Computed values

magnesium copper indium sulfide (MgCu2In2S5) (space group Cm), +4.5% equibiaxial strain in (010), other strain components zero by HSE03 -> theoretical electronic band gap 0.82 eV
Al3InN2PAs (space group Cm) by HSE06 -> ΔHf -0.36 eV atom⁻¹
RuO2 (space group Pa-3) by PBEsol -> theoretical electronic band gap 0.00 eV; vs measured: RuO2 (rutile, P42/mnm): band gap = 0 eV (metallic, no gap)
antiperovskite Sr3SnO (space group Pm-3m), -0.8% uniaxial deformation along [001] by HSE12 -> theoretical electronic band gap 0.31 eV